DFT results

C15 TiCr₂; r2SCAN meta-GGA; near-Fermi-level density of states (DOS, window half-width ≈ 0.4 eV) 0.583 states/eV per atom
V₂Te [P4/nmm], I_Te defect, 1 in 8; rVV10; near-Fermi-level density of states (DOS, window half-width ≈ 0.4 eV) 0.893 states/eV per atom
ordered Hf₀.₅Zr₁.₅N [Cmmm], Mo_Hf defect, 1 in 4; HSE06 hybrid DFT; near-Fermi-level density of states (DOS, window half-width ≈ 0.4 eV) 0.338 states/eV per atom
Y₂Cu₂Te [P6̄m2]; HSE06 hybrid DFT; near-Fermi-level density of states (DOS, window half-width ≈ 0.4 eV) 0.525 states/eV per atom
La4PdAg3 [P4/mmm], Cd substituting for Pd, 1 in 4; r2SCAN+SOC; near-Fermi-level density of states (DOS, window half-width ≈ 0.4 eV) 0.878 states/eV per atom
TiTaNbC₃ [P3m1], neutral V_Ta defect (site 1 of 2), 48-atom cell; r2SCAN meta-GGA; near-Fermi-level density of states (DOS, window half-width ≈ 0.4 eV) 0.272 states/eV per atom
ordered Hf₀.₅Ti₀.₅Te₂ [P3̄m1], As_Te defect (site 2 of 4), 1 in 24; mBEEF; near-Fermi-level density of states (DOS, window half-width ≈ 0.4 eV) 0.320 states/eV per atom
Pt₅PbSi [P4/mmm], Ga_Si defect, 1 in 4; DFT (PBEsol); near-Fermi-level density of states (DOS, window half-width ≈ 0.4 eV) 0.312 states/eV per atom
ZrRhPdNi [Pmmm]; N12; near-Fermi-level density of states (DOS, window half-width ≈ 0.4 eV) 0.862 states/eV per atom; maximum site-projected spin moment 0.000 μ_B
GdCoC [P4₂/mmc], Y_Gd defect, 25% Y; MVS; near-Fermi-level density of states (DOS, window half-width ≈ 0.4 eV) 0.533 states/eV per atom; spin polarization ratio near the Fermi energy -36.55 %; cell spin magnetic moment 24.64 μ_B; maximum site-projected spin moment 6.743 μ_B
Zr₂TiMo₃N₆ [P312], neutral Zr_Mo defect (site 3 of 3), 36-atom cell; DFT (PBEsol); near-Fermi-level density of states (DOS, window half-width ≈ 0.4 eV) 0.364 states/eV per atom
Y₃TaPt₁₂ [P4/mmm]; AM05; near-Fermi-level density of states (DOS, window half-width ≈ 0.4 eV) 0.473 states/eV per atom